Computed values

Task: estimate the r²SCAN result for a Zn atom (bonded to 4 O; 2.80 Å from the defect) at an O vacancy holding two H (charge +2; as one H on metal and a hydroxyl; the missing O was bonded to 2 In and 1 Ga; nearest metals Ga at 1.9 Å, In at 2.0 Å, In at 2.3 Å, Ga at 3.3 Å and Zn at 3.6 Å) in amorphous InGaZnO4 (cooled at 3 K/ps) (remark: not checked against measurements; a learned potential made the glass; without the cell's charged background, about 0.2 eV higher per unit of positive charge; with the core hole its sign may differ).
Answer: Zn 1s binding energy shift in the initial-state approximation, relative to the Zn mean in the pristine film 0.10 eV and change in the atom's initial-state Zn 1s binding energy on introducing the defect 0.57 eV